## Ni9BiSb2O3 in P-3m1
r2SCAN results
a-axis lattice constant: 5.630 Å
unit-cell parameter c: 6.883 Å
theoretical density: 9.043 g cm⁻³
mean nearest-neighbour distance: 2.143 Å
shortest Sb–neighbor distance in the first coordination shell: 2.757 Å
maximum first-shell bond length around antimony: 2.817 Å

## NaCu2LaAs2 in P-3m1
TM results
remark: doubtful: it includes the strain energy of another functional's geometry
ΔEf: -0.7 eV atom⁻¹

## Fe2Pd3Pt2Ni in Amm2, -1.5% [010] uniaxial strain
SOGGA results
average DOS within approximately ±0.2 eV of the Fermi level: 1.027 states/eV per atom
spin polarization near the Fermi level: -35.84 %
largest local magnetic moment (spin contribution): 2.909 μB
uniaxial stress (tension positive): -4.558 GPa

## In3AlP3As in P3m1, (0001)-plane biaxial strain: -1.5%
r2SCAN results
directional harmonic mean hole mass ⟨1/mh*⟩⁻¹: 0.225 mₑ
E_strained − E_unstrained: 5.495 meV atom⁻¹
half-trace of the in-plane stress tensor (compression negative): -2.377 GPa